Within mBEEF, Ni substituting for Sc in rock-salt ScS (Fm-3m) (1 in 16) (remark: doubtful: it includes the strain energy of another functional's geometry) is found to have a substitutional energy of 1.59 eV.
Within HISS, TaZn<sub>3</sub> (P4/mmm) is found to have an average DOS within approximately ±0.4 eV of the Fermi level of 0.188 states/eV per atom.
Within DFT-PBEsol, Si substituting for Ga in Mg9InGa2 (P4/mmm) (1 in 8) is found to have an average DOS within approximately ±0.4 eV of the Fermi level of 0.393 states/eV per atom.
Within DFT-r2SCAN, Cd<sub>2</sub>Zn<sub>2</sub>Hg<sub>2</sub>S<sub>5</sub>Te (P1) is found to have a volume of 24.9 A^3/atom.
ZnGaAlO<sub>4</sub> (Imma) was studied in DFT-PBEsol, where its mean electronic dielectric constant ε<sub>∞</sub> equals 3.810 and its n<sub>∞</sub> (orientational average) equals 1.952.
Within DFT-HSE06, a neutral Al-on-As antisite (Al<sub>As</sub>) (next to 1 Al, 1 Ga and 2 In) in In<sub>2</sub>GaAl<sub>3</sub>As<sub>6</sub> (P31m) (supercell of 36 atoms) (remark: doubtful) is found to have a total magnetic moment per cell of 0.500 Bohr magnetons and a maximum local spin moment of 0.069 Bohr magnetons.
La2CoAlO6 (R-3) was studied in r²SCAN+rVV10, where its harmonic average of the effective mass of holes over crystal directions equals 3.355 m₀.
Within DFT-PBEsol, Mg<sub>8</sub>Ag<sub>6</sub>Sn (R-3) is found to have a stiffness matrix element C33 of 112.7 GPa, a stiffness matrix element C44 of 25.12 GPa, a ν (Hill average) of 0.317, a longitudinal sound velocity v<sub>l</sub> (polycrystalline) of 4.232 km/s, a v<sub>t</sub> (polycrystal) of 2.192 km/s and a Θ<sub>D</sub> (elastic) of 266.4 K.
Within HSE12s, Ag3Cu7 (P4/mmm) is found to have an average DOS within approximately ±0.2 eV of the Fermi level of 0.246 states/eV per atom.
a (0001)-oriented Pd<sub>3</sub>Cu surface (P6<sub>3</sub>/mmc) (4.4 Å thick layer) was studied in PBEsol+SOC, where its WF equals 5.25 eV.
Within evGW0@r²SCAN, Rb2SrZn2Se3S (Cm) is found to have a calculated E<sub>g</sub> of 3.32 eV.
Li<sub>2</sub>CaBr<sub>4</sub> (C2/m) was studied in DFT-r2SCAN, where its m<sub>e</sub>* equals 0.39 m₀.
a (100)-oriented InGa<sub>3</sub>Al<sub>2</sub>As<sub>6</sub> surface (C2) (18.2 Å thick layer) was studied in TASK, where its ionization potential equals 5.36 eV.
A S atom occupying an O lattice site (S<sub>O</sub>) (site 1 of 2) in Mn<sub>3</sub>B<sub>2</sub>O<sub>6</sub> (Pnnm) (1 of 24 replaced) was studied in DFT-PBEsol (remark: not the ground state), where its substitutional energy equals 3.61 eV.
The (010) surface of SnGe5 (P21/m) (8.2 Å film, hydrogen-capped) was studied in HISS (remark: doubtful: this k-mesh is coarse for a metal), where its CBM depth below vacuum equals 3.20 eV.
Within optB88-vdW, the (101) surface of Nb5Cr4Fe (P4/mmm) (9.0 Å film) is found to have a total magnetic moment per atom of 0.57 μB/atom.
a (001)-oriented PbTe<sub>2</sub> surface (Pa-3) (11.4 Å thick layer) was studied in DFT-HSE06, where its CBM depth below vacuum equals 3.65 eV.
A Mn atom occupying an Ir lattice site (Mn<sub>Ir</sub>) in La<sub>2</sub>IrPd (Fm-3m) (1 of 8 replaced) was studied in r²SCAN+rVV10, where its substitutional energy equals 1.68 eV.
a (100)-oriented BaInP surface (P4/nmm) (11.3 Å thick layer) was studied in DFT-r2SCAN, where its average DOS within approximately ±0.2 eV of the Fermi level equals 0.288 states/eV per atom.
Within r²SCAN+rVV10, a neutral Co vacancy in TaMnCo2 (Fm-3m) (32-atom cell) is found to have an average DOS within approximately ±0.4 eV of the Fermi level of 0.462 states/eV per atom, a spin polarization ratio near the Fermi energy of 67.80 %, a total magnetic moment per cell of 45.09 Bohr magnetons and a maximum local spin moment of 3.623 Bohr magnetons.
MoCo<sub>5</sub> (P-62m) was studied in DFT (LDA), where its total magnetic moment per atom equals 0.59 μB/atom.
A neutral Al vacancy (site 2 of 3) in Sr2AuAg3Al4 (P-4m2) (30-atom cell) was studied in DFT-r2SCAN, where its average DOS within approximately ±0.4 eV of the Fermi level equals 0.474 states/eV per atom.
The (010) surface of ReFeP (Pnma) (7.5 Å film) was studied in DFT (LDA), where its total magnetic moment per atom equals 0.26 μB/atom.
Within DFT-HSE06, the (110) surface of Ru4RhPt3 (P4mm) (3.8 Å film) (remark: doubtful: it includes the strain energy of another functional's geometry) is found to have an E<sub>surf</sub> of 2.62 J m⁻².